Relaxed structures from a DFT study of an adlayer of acac on Al/Cu-terminated θ-CuAl2(101)

They can include metastable forms and reference structures, such as a clean host or a free molecule. Learned potentials proposed many of the starting structures, and made any amorphous part.

A slab (Al48C15Cu24H21O6), relaxed in rev-vdW-DF2 with the first 30 atoms held:
114
Lattice="12.0884 0 0 -3.0221 11.6434 0 0 0 27.5" pbc="T T F"
Al 3.979 2.763 6
Al 10.023 2.763 6
Al 0.957 6.644 6
Al 7.001 6.644 6
Al -2.065 10.525 6
Al 3.979 10.525 6
Cu 0 1.254 6.348
Cu 6.044 1.254 6.348
Cu 3.022 5.135 6.348
Cu 9.066 5.135 6.348
Cu 0 9.016 6.348
Cu 6.044 9.016 6.348
Al 0.957 3.626 6.696
Al 7.001 3.626 6.696
Al 3.979 7.507 6.696
Al 10.023 7.507 6.696
Al 0.957 11.388 6.696
Al 7.001 11.388 6.696
Al 2.065 1.235 7.896
Al 8.11 1.235 7.896
Al -0.957 5.116 7.896
Al 5.088 5.116 7.896
Al 2.065 8.997 7.896
Al 8.11 8.997 7.896
Cu 3.022 3.607 8.244
Cu 9.066 3.607 8.244
Cu 0 7.488 8.244
Cu 6.044 7.488 8.244
Cu 3.022 11.369 8.244
Cu 9.066 11.369 8.244
Al 5.032 2.069 8.619
Al 11.119 2.093 8.635
Al 2.063 5.976 8.587
Al 8.064 5.969 8.595
Al -0.973 9.846 8.575
Al 5.057 9.845 8.571
Al 6.992 3.586 9.711
Al 10.032 7.46 9.731
Al 0.982 11.306 9.726
Al 7.015 11.323 9.694
Al 0.993 3.604 9.776
Al 3.984 7.457 9.77
Cu -0.007 5.948 10.119
Cu 3.008 9.795 10.133
Cu 9.066 9.805 10.133
Cu 9.015 2.086 10.242
Cu 5.993 5.981 10.24
Cu 2.964 2.068 10.257
Al 0.978 0.479 10.498
Al 7.024 0.494 10.479
Al 3.986 4.422 10.504
Al 10.032 4.415 10.458
Al 1.019 8.245 10.489
Al 7.025 8.288 10.475
Al 5.109 1.979 11.586
Al 11.144 2.023 11.596
Al 2.08 5.92 11.631
Al 8.104 5.907 11.579
Al -0.964 9.71 11.616
Al 5.045 9.749 11.595
Cu 9.154 0.353 11.942
Cu 6.128 4.231 11.937
Cu 3.146 0.336 11.972
Cu -0.015 4.337 11.962
Cu 3.098 8.171 12.044
Cu 9.123 8.195 12.023
Al -1.299 6.45 12.316
Al 7.767 10.274 12.311
Al 1.711 10.203 12.381
Al 1.756 2.654 12.47
Al 8.009 2.794 12.534
Al 5.075 6.847 12.612
O 1.42 1.29 13.71
O 7.668 1.367 13.714
O 5.015 5.312 13.71
O 9.034 3.655 13.83
O 2.429 3.761 13.812
O 6.122 7.732 13.891
H 5.485 2.936 14.547
C 5.669 5.046 14.812
H 5.146 10.664 14.844
C 8.145 1.141 14.903
C 1.275 1.413 14.995
C 9.354 3.282 15.026
C 2.026 3.759 15.046
C 6.673 7.287 14.974
H 8.43 8.465 15.029
H -0.967 4.433 15.212
H 1.362 5.75 15.301
H 8.92 11.499 15.284
C 5.486 3.671 15.369
C 6.491 5.981 15.447
H -1.485 10.999 15.473
H 3.645 11.348 15.466
C 4.741 11.465 15.49
C 8.967 2.052 15.578
H 3.088 5.552 15.577
C 0.829 0.171 15.697
C 1.49 2.622 15.67
C 7.566 8.25 15.688
C 10.194 4.258 15.785
C 2.113 5.075 15.753
H 9.673 5.228 15.834
H 7.046 9.208 15.84
H 4.506 3.586 15.867
H 6.271 3.421 16.095
H 7.001 5.682 16.362
H 5.112 11.338 16.515
H 9.307 1.801 16.582
H 7.923 7.858 16.648
H 1.252 2.675 16.732
H 0.748 0.307 16.782
H 10.439 3.909 16.796
H 1.917 4.989 16.829

A slab (Al48C15Cu24H21O6), relaxed in rev-vdW-DF2 with the first 30 atoms held:
114
Lattice="12.0884 0 0 -3.0221 11.6434 0 0 0 27.5" pbc="T T F"
Al 3.979 2.763 6
Al 10.023 2.763 6
Al 0.957 6.644 6
Al 7.001 6.644 6
Al -2.065 10.525 6
Al 3.979 10.525 6
Cu 0 1.254 6.348
Cu 6.044 1.254 6.348
Cu 3.022 5.135 6.348
Cu 9.066 5.135 6.348
Cu 0 9.016 6.348
Cu 6.044 9.016 6.348
Al 0.957 3.626 6.696
Al 7.001 3.626 6.696
Al 3.979 7.507 6.696
Al 10.023 7.507 6.696
Al 0.957 11.388 6.696
Al 7.001 11.388 6.696
Al 2.065 1.235 7.896
Al 8.11 1.235 7.896
Al -0.957 5.116 7.896
Al 5.088 5.116 7.896
Al 2.065 8.997 7.896
Al 8.11 8.997 7.896
Cu 3.022 3.607 8.244
Cu 9.066 3.607 8.244
Cu 0 7.488 8.244
Cu 6.044 7.488 8.244
Cu 3.022 11.369 8.244
Cu 9.066 11.369 8.244
Al 5.031 2.069 8.618
Al 11.114 2.088 8.633
Al 2.065 5.973 8.591
Al 8.061 5.967 8.595
Al 5.058 9.844 8.573
Al -0.97 9.85 8.575
Al 6.992 3.586 9.712
Al 10.029 7.459 9.725
Al 0.977 11.315 9.745
Al 7.016 11.322 9.695
Al 0.983 3.596 9.765
Al 3.984 7.459 9.769
Cu -0.006 5.946 10.115
Cu 3.007 9.799 10.136
Cu 9.064 9.806 10.131
Cu 9.02 2.087 10.246
Cu 5.99 5.98 10.242
Cu 2.965 2.064 10.251
Al 0.977 0.485 10.492
Al 7.03 0.493 10.48
Al 3.98 4.422 10.507
Al 10.038 4.411 10.464
Al 1.031 8.238 10.481
Al 7.022 8.288 10.477
Al 5.108 1.976 11.575
Al 11.163 2.031 11.615
Al 2.073 5.922 11.644
Al 8.105 5.906 11.577
Al -0.961 9.689 11.591
Al 5.046 9.753 11.597
Cu 9.163 0.357 11.941
Cu 6.13 4.229 11.938
Cu 3.129 0.319 12.002
Cu -0.013 4.349 11.967
Cu 3.102 8.168 12.044
Cu 9.12 8.195 12.021
Al -1.296 6.46 12.313
Al 7.769 10.274 12.314
Al 1.854 2.809 12.436
Al 1.708 10.19 12.385
Al 8.007 2.788 12.539
Al 5.08 6.854 12.618
O 1.714 1.322 13.572
O 7.641 1.371 13.725
O 5.029 5.316 13.712
O 9.047 3.635 13.831
O 2.461 3.849 13.861
O 6.121 7.741 13.9
H 5.447 2.94 14.54
C 5.694 5.047 14.806
C 8.13 1.133 14.906
C 1.598 1.308 14.873
H 5.095 10.656 14.851
C 9.392 3.243 15.013
C 6.683 7.293 14.976
H 8.44 8.47 15.034
H -2.621 11.198 15.036
C 2.108 3.706 15.1
H -0.893 4.342 15.145
H -0.883 10.917 15.162
C 5.521 3.669 15.363
C 6.515 5.982 15.44
H 1.323 5.624 15.536
H 3.608 11.367 15.477
C 4.706 11.465 15.497
C -1.689 11.609 15.465
C 8.987 2.021 15.569
C 1.701 2.474 15.639
C 7.574 8.257 15.691
C 10.285 4.187 15.752
H 9.797 5.172 15.829
H 3.065 5.51 15.762
H 7.053 9.215 15.84
H 4.578 3.603 15.932
C 2.123 4.961 15.915
H 6.349 3.398 16.032
H 7.036 5.679 16.348
H 5.078 11.333 16.521
H 9.346 1.755 16.562
H -1.762 11.64 16.559
H 1.496 2.414 16.708
H 10.558 3.821 16.75
H 7.929 7.866 16.652
H 1.96 4.774 16.984

A slab (Al48C15Cu24H21O6), relaxed in rev-vdW-DF2 with the first 30 atoms held:
114
Lattice="12.0884 0 0 -3.0221 11.6434 0 0 0 27.5" pbc="T T F"
Al 3.979 2.763 6
Al 10.023 2.763 6
Al 0.957 6.644 6
Al 7.001 6.644 6
Al -2.065 10.525 6
Al 3.979 10.525 6
Cu 0 1.254 6.348
Cu 6.044 1.254 6.348
Cu 3.022 5.135 6.348
Cu 9.066 5.135 6.348
Cu 0 9.016 6.348
Cu 6.044 9.016 6.348
Al 0.957 3.626 6.696
Al 7.001 3.626 6.696
Al 3.979 7.507 6.696
Al 10.023 7.507 6.696
Al 0.957 11.388 6.696
Al 7.001 11.388 6.696
Al 2.065 1.235 7.896
Al 8.11 1.235 7.896
Al -0.957 5.116 7.896
Al 5.088 5.116 7.896
Al 2.065 8.997 7.896
Al 8.11 8.997 7.896
Cu 3.022 3.607 8.244
Cu 9.066 3.607 8.244
Cu 0 7.488 8.244
Cu 6.044 7.488 8.244
Cu 3.022 11.369 8.244
Cu 9.066 11.369 8.244
Al 5.031 2.069 8.618
Al 11.115 2.088 8.633
Al 2.066 5.973 8.592
Al 8.06 5.966 8.595
Al 5.058 9.844 8.574
Al -0.97 9.85 8.575
Al 6.993 3.585 9.713
Al 10.029 7.459 9.725
Al 0.977 11.314 9.744
Al 7.016 11.323 9.697
Al 0.984 3.596 9.766
Al 3.985 7.459 9.77
Cu -0.006 5.946 10.115
Cu 3.008 9.799 10.136
Cu 9.064 9.806 10.131
Cu 9.022 2.087 10.246
Cu 5.989 5.98 10.241
Cu 2.966 2.063 10.251
Al 0.978 0.485 10.491
Al 7.031 0.492 10.481
Al 3.98 4.421 10.508
Al 10.039 4.412 10.462
Al 1.033 8.238 10.481
Al 7.021 8.288 10.477
Al 5.109 1.975 11.576
Al 11.164 2.031 11.615
Al 2.074 5.922 11.646
Al 8.105 5.906 11.575
Al -0.96 9.689 11.59
Al 5.046 9.753 11.6
Cu 9.163 0.358 11.944
Cu 6.13 4.229 11.937
Cu 3.13 0.318 12
Cu -0.011 4.35 11.967
Cu 3.104 8.168 12.046
Cu 9.12 8.195 12.02
Al -1.296 6.461 12.312
Al 7.766 10.272 12.316
Al 1.852 2.805 12.44
Al 1.711 10.191 12.384
Al 8.02 2.802 12.535
Al 5.077 6.846 12.622
O 1.708 1.311 13.566
O 7.662 1.387 13.724
O 5.031 5.305 13.714
O 9.057 3.658 13.826
O 2.46 3.835 13.871
O 6.121 7.733 13.902
H 5.483 2.933 14.533
C 5.694 5.039 14.81
C 8.15 1.155 14.908
C 1.593 1.289 14.868
H 5.114 10.679 14.858
C 9.403 3.271 15.01
C 6.68 7.287 14.98
H 8.441 8.458 15.04
H -2.623 11.175 15.015
C 2.111 3.684 15.11
H -0.889 4.381 15.133
H -0.885 10.897 15.148
C 5.529 3.658 15.361
C 6.511 5.976 15.447
H 3.629 11.392 15.489
C 4.727 11.49 15.504
C -1.694 11.586 15.451
C 9.002 2.049 15.568
C 1.701 2.449 15.642
H 1.333 5.601 15.565
C 10.294 4.22 15.745
C 7.572 8.251 15.694
H 9.8 5.202 15.826
H 3.075 5.48 15.784
H 7.054 9.212 15.836
H 4.576 3.573 15.909
C 2.133 4.933 15.935
H 6.349 3.396 16.045
H 7.029 5.675 16.357
H 5.104 11.36 16.527
H -1.772 11.61 16.545
H 9.36 1.789 16.564
H 1.499 2.382 16.71
H 10.574 3.854 16.741
H 7.921 7.862 16.659
H 1.974 4.737 17.003

A slab (Al48C15Cu24H21O6), relaxed in rev-vdW-DF2 with the first 30 atoms held:
114
Lattice="12.0884 0 0 -3.0221 11.6434 0 0 0 27.5" pbc="T T F"
Al 3.979 2.763 6
Al 10.023 2.763 6
Al 0.957 6.644 6
Al 7.001 6.644 6
Al -2.065 10.525 6
Al 3.979 10.525 6
Cu 0 1.254 6.348
Cu 6.044 1.254 6.348
Cu 3.022 5.135 6.348
Cu 9.066 5.135 6.348
Cu 0 9.016 6.348
Cu 6.044 9.016 6.348
Al 0.957 3.626 6.696
Al 7.001 3.626 6.696
Al 3.979 7.507 6.696
Al 10.023 7.507 6.696
Al 0.957 11.388 6.696
Al 7.001 11.388 6.696
Al 2.065 1.235 7.896
Al 8.11 1.235 7.896
Al -0.957 5.116 7.896
Al 5.088 5.116 7.896
Al 2.065 8.997 7.896
Al 8.11 8.997 7.896
Cu 3.022 3.607 8.244
Cu 9.066 3.607 8.244
Cu 0 7.488 8.244
Cu 6.044 7.488 8.244
Cu 3.022 11.369 8.244
Cu 9.066 11.369 8.244
Al 5.063 2.071 8.598
Al 11.086 2.072 8.584
Al 2.011 5.94 8.597
Al 8.067 5.963 8.609
Al -0.954 9.861 8.594
Al 5.036 9.851 8.579
Al 0.978 3.529 9.703
Al 7.011 3.589 9.675
Al 3.957 7.468 9.655
Al 10.023 7.487 9.701
Al 7.015 11.329 9.703
Al 0.967 11.326 9.787
Cu 3.006 2.018 10.131
Cu 9.067 9.815 10.119
Cu 9.029 2.078 10.218
Cu -0.049 5.95 10.199
Cu 5.959 5.985 10.237
Cu 2.967 9.847 10.244
Al 1.009 0.465 10.504
Al 7.004 0.501 10.49
Al 3.982 4.374 10.47
Al 10.041 4.381 10.497
Al 0.961 8.298 10.512
Al 7.041 8.278 10.467
Al 11.125 1.953 11.612
Al 2.074 5.867 11.577
Al 8.074 5.905 11.573
Al 5.077 9.736 11.576
Al 5.003 1.965 11.657
Al -0.975 9.758 11.694
Cu 0.106 4.241 11.928
Cu 6.096 4.231 11.883
Cu 3.132 8.088 11.902
Cu 3.073 0.395 12.05
Cu 9.124 0.38 11.954
Cu 9.107 8.213 11.994
Al -1.367 6.449 12.345
Al 7.771 10.31 12.297
Al 7.62 2.424 12.411
Al 1.7 2.462 12.355
Al 4.942 6.638 12.579
Al 1.97 10.615 12.625
H 9.456 4.201 13.308
O 4.482 5.259 13.767
O 6.099 7.392 13.831
O 1.486 9.194 13.754
O 3.237 11.212 13.875
O -1.13 5.995 14.13
O 7.875 2.534 14.252
C 9.479 4.215 14.404
H 1.744 6.653 14.622
C 2.101 8.737 14.801
H 5.737 11.224 14.818
C 4.953 4.998 14.947
C 10.371 5.151 14.93
C 3.72 10.582 14.9
H 4.89 2.879 14.98
C 8.587 3.322 15.002
C 6.431 6.969 15.006
H 8.395 7.766 15.071
H 3.371 3.647 15.444
C 1.563 7.461 15.355
C 3.207 9.371 15.375
H 0.472 7.538 15.459
C 4.463 3.723 15.554
C 5.892 5.815 15.593
C 4.908 11.208 15.551
C 7.482 7.78 15.696
H 7.17 8.834 15.746
H 7.712 0.614 15.784
H 3.679 8.908 16.24
H 2.03 7.196 16.313
C -1.306 5.271 16.368
H -0.227 5.475 16.406
C 8.32 3.201 16.477
H 5.219 10.666 16.453
H 7.316 2.781 16.625
H 4.747 3.623 16.61
H 6.23 5.531 16.588
H 7.707 7.408 16.704
H 10.273 6.129 16.84
H 9.046 2.514 16.945
H 10.572 4.369 16.95
H 8.386 4.167 16.992

A slab (Al48C20Cu24H28O8), relaxed in rev-vdW-DF2 with the first 30 atoms held:
128
Lattice="12.0884 0 0 -3.0221 11.6434 0 0 0 27.5" pbc="T T F"
Al 3.979 2.763 6
Al 10.023 2.763 6
Al 0.957 6.644 6
Al 7.001 6.644 6
Al -2.065 10.525 6
Al 3.979 10.525 6
Cu 0 1.254 6.348
Cu 6.044 1.254 6.348
Cu 3.022 5.135 6.348
Cu 9.066 5.135 6.348
Cu 0 9.016 6.348
Cu 6.044 9.016 6.348
Al 0.957 3.626 6.696
Al 7.001 3.626 6.696
Al 3.979 7.507 6.696
Al 10.023 7.507 6.696
Al 0.957 11.388 6.696
Al 7.001 11.388 6.696
Al 2.065 1.235 7.896
Al 8.11 1.235 7.896
Al -0.957 5.116 7.896
Al 5.088 5.116 7.896
Al 2.065 8.997 7.896
Al 8.11 8.997 7.896
Cu 3.022 3.607 8.244
Cu 9.066 3.607 8.244
Cu 0 7.488 8.244
Cu 6.044 7.488 8.244
Cu 3.022 11.369 8.244
Cu 9.066 11.369 8.244
Al 5.037 2.088 8.605
Al 11.101 2.079 8.612
Al 2.02 5.951 8.582
Al 8.062 5.963 8.614
Al 5.046 9.847 8.577
Al -0.965 9.85 8.582
Al 0.973 3.585 9.722
Al 6.994 3.578 9.712
Al 3.977 7.439 9.662
Al 10.028 7.475 9.719
Al 7.011 11.326 9.68
Al 0.958 11.367 9.69
Cu 9.051 9.811 10.102
Cu 2.965 2.076 10.239
Cu 9.02 2.085 10.248
Cu -0.036 5.966 10.191
Cu 2.992 9.82 10.185
Cu 5.982 5.968 10.255
Al 0.975 0.496 10.464
Al 7.027 0.512 10.491
Al 4.003 4.398 10.511
Al 10.026 4.394 10.474
Al 1.025 8.244 10.475
Al 7.023 8.28 10.464
Al 5.092 1.948 11.603
Al 11.162 2.004 11.62
Al 2.086 5.876 11.617
Al 8.084 5.902 11.605
Al -0.984 9.714 11.57
Al 5.078 9.755 11.575
Cu 9.175 0.352 11.927
Cu 0.001 4.297 11.927
Cu 3.172 8.09 11.929
Cu 3.083 0.338 11.968
Cu 6.157 4.199 11.957
Cu 9.105 8.202 11.962
Al 1.716 10.29 12.328
Al 7.801 10.29 12.3
Al -1.424 6.376 12.407
Al 1.871 2.816 12.452
Al 8.037 2.764 12.588
Al 5.115 6.83 12.631
H 0.517 8.034 13.315
O 1.727 1.303 13.559
O 7.564 1.357 13.756
O 5.094 5.315 13.761
O 9.162 3.497 13.895
O 2.528 3.816 13.882
O 6.089 7.786 13.918
O 1.998 9.855 14.108
O -1.205 6.513 14.249
C 0.471 8.121 14.409
H 5.51 2.966 14.6
C 5.811 5.073 14.828
H 4.895 10.539 14.765
C 8.108 1.005 14.88
C 1.748 1.233 14.866
C 1.372 9.052 14.927
C 9.578 2.972 15.003
H -0.608 3.899 15.032
C -0.508 7.318 14.998
C 6.698 7.363 14.98
H 8.406 8.606 15.026
H -0.812 10.803 14.976
C 2.3 3.616 15.142
H -2.53 11.171 15.104
C 5.705 3.694 15.402
C 6.616 6.041 15.435
C 4.598 11.36 15.447
C -1.529 11.516 15.421
C 9.104 1.757 15.512
H 3.499 11.354 15.455
C 1.964 2.357 15.668
C 10.635 3.74 15.725
H 1.523 5.506 15.697
C 7.543 8.377 15.682
H 3.276 5.414 15.804
H 6.986 9.318 15.8
H 6.618 3.416 15.947
H 10.252 4.74 15.972
C 2.355 4.844 15.999
H 4.857 3.639 16.107
H 7.183 5.757 16.322
H 9.522 1.388 16.448
C -0.909 7.351 16.448
H 2.876 9.141 16.417
C 1.777 9.189 16.363
H 10.152 6.978 16.539
H 4.995 11.167 16.452
H -1.457 11.49 16.517
H 10.98 3.225 16.629
H 1.865 2.252 16.748
H 7.9 8.023 16.657
H 1.479 10.176 16.756
H -0.859 8.367 16.863
H 1.362 8.405 17.003
H 2.269 4.615 17.07
H -0.259 6.702 17.059

A slab (Al48C20Cu24H28O8), relaxed in rev-vdW-DF2 with the first 30 atoms held:
128
Lattice="12.0884 0 0 -3.0221 11.6434 0 0 0 27.5" pbc="T T F"
Al 3.979 2.763 6
Al 10.023 2.763 6
Al 0.957 6.644 6
Al 7.001 6.644 6
Al -2.065 10.525 6
Al 3.979 10.525 6
Cu 0 1.254 6.348
Cu 6.044 1.254 6.348
Cu 3.022 5.135 6.348
Cu 9.066 5.135 6.348
Cu 0 9.016 6.348
Cu 6.044 9.016 6.348
Al 0.957 3.626 6.696
Al 7.001 3.626 6.696
Al 3.979 7.507 6.696
Al 10.023 7.507 6.696
Al 0.957 11.388 6.696
Al 7.001 11.388 6.696
Al 2.065 1.235 7.896
Al 8.11 1.235 7.896
Al -0.957 5.116 7.896
Al 5.088 5.116 7.896
Al 2.065 8.997 7.896
Al 8.11 8.997 7.896
Cu 3.022 3.607 8.244
Cu 9.066 3.607 8.244
Cu 0 7.488 8.244
Cu 6.044 7.488 8.244
Cu 3.022 11.369 8.244
Cu 9.066 11.369 8.244
Al 5.04 2.082 8.614
Al 11.086 2.071 8.582
Al 2.024 5.965 8.576
Al 8.102 5.969 8.582
Al 5.057 9.842 8.612
Al -1.007 9.851 8.606
Al 0.955 3.558 9.663
Al 7.007 3.594 9.719
Al 3.989 7.445 9.679
Al 10.024 7.487 9.69
Al 0.951 11.341 9.712
Al 7.017 11.348 9.722
Cu 6.03 5.93 10.101
Cu 9.032 2.085 10.19
Cu -0.029 5.939 10.185
Cu 2.977 9.849 10.248
Cu 9.01 9.839 10.238
Cu 2.962 2.088 10.256
Al 0.983 0.517 10.512
Al 7.005 0.515 10.475
Al 4.003 4.4 10.464
Al 10.092 4.364 10.476
Al 0.983 8.275 10.491
Al 7.019 8.259 10.464
Al 5.066 2.022 11.605
Al 11.155 1.996 11.617
Al 8.084 5.834 11.572
Al 2.058 5.875 11.573
Al -0.952 9.711 11.606
Al 5.12 9.768 11.618
Cu 9.07 0.417 11.928
Cu 0.151 4.21 11.931
Cu 3.132 8.116 11.926
Cu 3.138 0.318 11.958
Cu 6.085 4.322 11.962
Cu 9.127 8.103 11.966
Al -1.3 6.416 12.327
Al 4.783 6.412 12.298
Al 7.65 2.502 12.408
Al 7.917 10.579 12.453
Al 2.098 2.955 12.635
Al 1.998 10.532 12.589
H 9.6 4.16 13.32
O 7.764 9.068 13.563
O 2.079 1.441 13.766
O 1.536 9.119 13.754
O 3.076 3.911 13.92
O 3.123 11.265 13.895
O 8.581 11.577 13.881
O -1.023 5.994 14.11
O 7.875 2.64 14.249
C 9.546 4.253 14.412
H -0.529 10.733 14.604
H 1.913 6.653 14.748
C 2.805 1.197 14.825
C 10.437 5.194 14.93
C 2.088 8.763 14.872
C 7.791 9 14.869
H 8.47 0.026 15.014
C 8.568 3.448 14.999
C 3.696 3.485 14.974
H 5.412 4.717 15.006
H 8.231 6.92 14.975
C 3.551 10.735 14.997
H 6.518 7.308 15.118
C 8.357 11.379 15.142
C 3.619 2.162 15.426
H 0.512 7.454 15.444
C 1.611 7.468 15.434
C 7.526 7.641 15.427
C -0.323 11.461 15.402
C 3.086 9.516 15.502
H 10.603 1.623 15.705
C 4.551 4.496 15.668
C 8.02 10.122 15.67
C 4.61 11.504 15.714
H 0.269 1.537 15.792
H 4 5.441 15.786
H 0.596 11.18 15.937
H 7.248 0.857 15.971
C 11.44 0.964 15.999
H -1.162 11.413 16.117
H 4.195 1.876 16.306
C 8.165 3.478 16.449
H -0.167 5.311 16.439
C -1.265 5.353 16.37
H 2.012 7.273 16.437
H 3.511 9.143 16.432
H 7.148 3.078 16.542
H 7.607 7.614 16.522
H 4.912 4.142 16.643
H 4.966 10.984 16.612
H -1.573 6.344 16.744
H 7.925 10.017 16.751
H 8.187 4.497 16.858
H 10.403 4.577 17.016
H 11.366 0.735 17.07
H 8.833 2.85 17.065

A slab (Al48C20Cu24H28O8), relaxed in rev-vdW-DF2 with the first 30 atoms held:
128
Lattice="12.0884 0 0 -3.0221 11.6434 0 0 0 27.5" pbc="T T F"
Al 3.979 2.763 6
Al 10.023 2.763 6
Al 0.957 6.644 6
Al 7.001 6.644 6
Al -2.065 10.525 6
Al 3.979 10.525 6
Cu 0 1.254 6.348
Cu 6.044 1.254 6.348
Cu 3.022 5.135 6.348
Cu 9.066 5.135 6.348
Cu 0 9.016 6.348
Cu 6.044 9.016 6.348
Al 0.957 3.626 6.696
Al 7.001 3.626 6.696
Al 3.979 7.507 6.696
Al 10.023 7.507 6.696
Al 0.957 11.388 6.696
Al 7.001 11.388 6.696
Al 2.065 1.235 7.896
Al 8.11 1.235 7.896
Al -0.957 5.116 7.896
Al 5.088 5.116 7.896
Al 2.065 8.997 7.896
Al 8.11 8.997 7.896
Cu 3.022 3.607 8.244
Cu 9.066 3.607 8.244
Cu 0 7.488 8.244
Cu 6.044 7.488 8.244
Cu 3.022 11.369 8.244
Cu 9.066 11.369 8.244
Al 5.04 2.082 8.614
Al 11.086 2.07 8.582
Al 2.023 5.965 8.576
Al 8.102 5.97 8.581
Al 5.057 9.841 8.612
Al -1.007 9.851 8.606
Al 0.954 3.557 9.662
Al 7.007 3.594 9.719
Al 3.989 7.444 9.678
Al 10.025 7.486 9.69
Al 0.951 11.341 9.712
Al 7.017 11.347 9.722
Cu 6.03 5.929 10.101
Cu 9.031 2.084 10.191
Cu -0.029 5.939 10.186
Cu 2.976 9.847 10.248
Cu 9.01 9.838 10.239
Cu 2.961 2.087 10.256
Al 0.983 0.517 10.513
Al 7.006 0.512 10.475
Al 4.003 4.399 10.464
Al 10.094 4.362 10.476
Al 0.982 8.274 10.492
Al 7.021 8.258 10.464
Al 5.064 2.021 11.604
Al 11.154 1.995 11.617
Al 8.084 5.833 11.57
Al 2.058 5.875 11.574
Al -0.952 9.711 11.605
Al 5.12 9.765 11.617
Cu 9.071 0.414 11.927
Cu 0.154 4.207 11.929
Cu 3.132 8.114 11.925
Cu 3.137 0.318 11.959
Cu 6.085 4.322 11.961
Cu 9.129 8.101 11.968
Al -1.306 6.407 12.328
Al 4.783 6.412 12.298
Al 7.643 2.494 12.407
Al 7.916 10.577 12.455
Al 2.103 2.959 12.634
Al 1.991 10.523 12.591
H 9.577 4.153 13.312
O 7.772 9.064 13.564
O 2.082 1.445 13.765
O 1.517 9.119 13.763
O 3.08 3.914 13.92
O 3.126 11.251 13.892
O 8.583 11.575 13.882
O -1.019 5.965 14.105
O 7.863 2.624 14.25
C 9.541 4.23 14.406
H -0.575 10.739 14.613
C 2.818 1.197 14.818
H 1.875 6.651 14.764
C 10.448 5.157 14.923
C 2.073 8.76 14.879
C 7.817 8.99 14.869
C 8.568 3.423 14.998
C 3.708 3.485 14.969
H 5.422 4.719 15.001
H 8.276 6.914 14.964
C 3.558 10.716 14.99
H 5.466 11.627 14.988
H 6.561 7.286 15.123
C 8.376 11.371 15.144
C 3.637 2.161 15.415
C 1.583 7.472 15.447
C 7.568 7.627 15.424
C -0.311 11.463 15.398
H 0.485 7.47 15.462
C 3.083 9.503 15.5
H 10.618 1.607 15.725
C 4.562 4.495 15.664
C 8.052 10.109 15.672
C 4.633 11.472 15.697
H 0.286 1.531 15.79
H 4.011 5.44 15.785
H 0.629 11.162 15.883
H 7.287 0.83 15.957
C 11.463 0.952 16.005
H -1.108 11.434 16.16
H 4.219 1.871 16.29
H -0.124 5.231 16.401
C -1.223 5.284 16.357
H 1.986 7.277 16.45
H 3.512 9.125 16.427
C 8.181 3.444 16.452
H 7.66 7.597 16.518
H 7.159 3.058 16.552
H 4.926 4.14 16.637
H 4.993 10.947 16.591
H -1.514 6.27 16.758
H 7.973 10 16.753
H 8.223 4.459 16.872
H 10.452 4.498 16.996
H 11.403 0.719 17.077
H 8.845 2.8 17.054
